## Au4W (R-3m)
r2SCAN+SOC results
near-Fermi-level density of states (DOS, window half-width ≈ 0.2 eV): 0.468 states/eV per atom

## AlAu5 (P4/mmm)
BEEF-vdW results
near-Fermi-level density of states (DOS, window half-width ≈ 0.2 eV): 0.271 states/eV per atom

## AuPd3Ta4 (Pm), +1% biaxial strain in the (100) plane
HSE06 hybrid DFT results
near-Fermi-level density of states (DOS, window half-width ≈ 0.2 eV): 0.472 states/eV per atom

## NbRu3TiW (P4mm)
TM results
near-Fermi-level density of states (DOS, window half-width ≈ 0.2 eV): 0.929 states/eV per atom